With LDA, we obtain for HfSiC2 (P63mc) a CBM effective mass of 0.47 mₑ.
With BLYP, we obtain for Ag3TlTiS4 (P-43m, cubic) a CBM effective mass of 1.32 mₑ.
Calculations on AgCdSbS4 (C2, monoclinic) (C2 ordering) with EV93 (remark: doubtful) yield a CBM effective mass of 6.93 mₑ.
Calculations on BaAl2Ga2O7 (P63/m, hexagonal) (P = 6 GPa) with HSE yield a CBM effective mass of 0.39 mₑ.
Calculations on NaAg3C4N4S4 (P1, triclinic) with GGA-PBEsol yield a CBM effective mass of 1.28 mₑ.
Calculations on GaB3N4 (Imm2) with GFN1-xTB (tight binding) (remark: doubtful: it relaxed to a cell whose proportions differ from the given one's by over 8%) yield a CBM effective mass of 1.14 mₑ.
Calculations on C6H2B2Cl2O4 (P-1, triclinic) (P = 4 GPa) with HSE06+D3(BJ) yield a CBM effective mass of 1.21 mₑ.
Calculations on CaMgSn2O6 (Pmn21, orthorhombic) (cell parameters taken from CaMgTi2O6) with mBJ yield a CBM effective mass of 0.44 mₑ.
With mBEEF, we obtain for C14H8Se2 (P21/c, monoclinic) a CBM effective mass of 2.26 mₑ.
Calculations on fcc Ar (Fm-3m) with LDA yield a CBM effective mass of 0.49 mₑ. Measurements on it find an electron mass of 0.5 m_e (solid, from Wannier series of Xe impurity, impurity exciton spectra).
Calculations on Ba2AlNbO6 (barium aluminum niobate) (Fm-3m, cubic) (+1% (111) biaxial strain) with HSE (remark: doubtful: the result may have an error that comes from the set-up or the analysis) yield a CBM effective mass of 1.01 mₑ.
With TASK, we obtain for Ag3AuHg2O8 (P-1, triclinic) a CBM effective mass of 2.63 mₑ.
With HLE17, we obtain for Pb2NbIrO6 (Fm-3m, cubic) (cell parameters taken from Ba2NbIrO6) (remark: doubtful) a CBM effective mass of 0.39 mₑ.
With BLYP, we obtain for InS (indium(II) sulfide) (Pnnm, orthorhombic) a CBM effective mass of 0.34 mₑ. Experimentally, it has an electron mass of 0.4 m_e (orthorhombic).
With HSE, we obtain for Ba2SeH2 (I4/mmm, tetragonal) a CBM effective mass of 0.46 mₑ.
With LAK, we obtain for Mg6Te5Se (C2/m, monoclinic) (uniaxially strained by -3.6% along [010], zero transverse strain) a CBM effective mass of 0.24 mₑ.